DFT results

Compound  Case  Theory  Remark  Result
initially bare 4H-SiC(112̄0) after adsorption of 14.9 Cl per nm²  A = 1.07 nm² per surface cell  RPBE//r²SCAN+rVV10  a rebuilt layer, which a real surface needn't reach; r2SCAN+rVV10 missed its lab check on level shifts  vacuum level shift relative to the unmodified surface, referenced to the electrostatic potential deep in the slab 0.78 eV
Zr at the Σ11 (113)[11̄0] symmetric tilt grain boundary of fcc Al  Al substitutional site, 1.3 Å off the boundary plane, 1 solute/0.93 nm²  r²SCAN  this method missed its lab check; may depend on the cell's size  energy change on moving the solute from a substitutional site in bulk Al to the segregation site 0.08 eV
decomposition of Si₂H₆* to SiH₃SiH₂* + H* over silicon-terminated tetragonal MoSi₂(112) with preadsorbed oxygen (7.3 atoms/nm²)  lateral cell area: 1.24 nm²  r²SCAN+rVV10//rev-vdW-DF2  the same calculation in rev-vdW-DF2 missed its lab check on clean surfaces' barriers; the surface itself rearranges; the layer rearranges into a lower form than its reference; counts from the reactant's rearranged layer; may include a further rebuilding of the surface; a lower path may have been missed  reverse activation barrier from the separately adsorbed products 0.87 eV
zircon-type ZrSiO₄  Zr vacancy, net spin moment: 1 μB for charge -1, 0 μB for charge -2  HSE  one charge is never the lowest (negative U)  total mass-weighted distortion ΔQ (-1/-2) 2.17 amu^½ Å; max. atomic displacement, -1/-2 0.18 Å
(CH₃)₃CNH₂ adsorbed on the (111) face of rhodium after preadsorption of 1.9 C5H4CH3 groups per nm²  lateral cell area: 1.57 nm²  optB88-vdW//rev-vdW-DF2  the same calculation in rev-vdW-DF2 missed its lab check on clean surfaces  chemisorption or physisorption energy (negative if bound) -1.39 eV
W(110)/m-HfO₂(010)/W(110) MIM structure with 5.6 added oxygen atoms per nm²  O atom (bonded to 1 W at 1.99 Å and 2 Hf at 2.09 to 2.14 Å; 2.2 Å from the defect's centre; 2.1 Å into the monoclinic HfO2(010) from the electrode's outer plane) at an O vacancy (1.8 Å into the monoclinic HfO2(010) from the electrode's outer plane) in a stack  LAK ΔSCF on r²SCAN geometries  atoms' shifts narrowly missed their lab check; one small model of the interface; the shift's zero is unsure by a few tenths of an eV  O 1s binding energy shift referenced to the average in defect-free monoclinic HfO₂(010) at 3–5.5 Å from the metal -0.78 eV
a-In-Zn-O (cation ratio In:Zn = 1:1)  In atom (bonded to 4 O; 3.84 Å from the defect) at an O vacancy with one H 2.0 Å away (charge -1; as H on metal; the missing O was bonded to 3 In and 1 Zn; the metals nearest to the vacant site are Zn at 1.5 Å, In at 2.0 Å, In at 2.3 Å, In at 2.8 Å and In at 3.0 Å)  r²SCAN  such values missed their lab check, which had only other elements; a learned potential made the glass; it may ionize in a larger cell; metals trap two of the electrons, and in HSE06 such forms are almost never as stable as charge +1  ¹¹⁵In NMR quadrupolar coupling parameter C_Q 318 MHz; ηQ 0.48
Si(100)-(2×1), with one NH2 and one H on each dimer, and every NH2 on the same side of the row  band of the C-C stretch of CH3 bonded to C (mixed with the rock of CH3 bonded to C; the higher in wavenumber of 2 such; one mode per cell) at the reacting site after the step N-H* + Hf(NEtMe)4 → N-Hf(NEtMe)3* + HNEtMe, 1.2 nm² cell  GGA-PBEsol  the product may have lower forms  harm. freq. 1038 cm^-1